Computed values

- ordered HfSe1.25Te0.75 [No. 8], Cm ordering, 46% unlike pairs: DFT (r2SCAN) (remark: doubtful: it includes the strain energy of another functional's geometry) configurational energy relative to the ordered Cm structure containing 33% unlike pairs -7.314 meV per atom
- ordered SnS1.25Se0.75 [No. 8], Cm ordering, 46% unlike pairs: PET-OMAD-S (machine-learned potential) (remark: doubtful: it includes the strain energy of another functional's geometry) configurational energy relative to the ordered Cm structure containing 33% unlike pairs -3.763 meV per atom